Computed values

## bismuth molybdenum oxide Bi₂Mo₃O₁₂ [P2₁/c, monoclinic], r²SCAN-relaxed geometry
G₀W₀@HSE06 results
theoretical least direct gap: 4.48 eV
measured: band gap = 2.88 eV

## chalcopyrite CdSnP2 [I-42d]
r2SCAN+rVV10 results
theoretical least direct gap: 0.81 eV
measured: band gap = 1.14 eV

## IrAs3 [Im-3]
HSEsol results
theoretical least direct gap: 0.91 eV

## K₂EuGeSe₅ [P2₁/c, monoclinic], at the r2SCAN+rVV10 geometry
HSE06 results
theoretical least direct gap: 1.66 eV
measured: band gap = 1.84 eV (monoclinic)